Calculated properties

[r2SCAN] Cu7Ge in Fm-3m, (111) surface plane: surface energy = 1.3 J/m²
[HSE06] CaCu2Se2 in P-3m1: calculated energy gap = 1.9 eV
[DD-r2SCANH with spin-orbit coupling] CdAlSbS in R3m: calculated energy gap = 1.1 eV
[HSE06] corundum-type In2O3 in R-3c: calculated energy gap = 2.8 eV; vs measured: optical gap = 3.7 eV (corundum (α))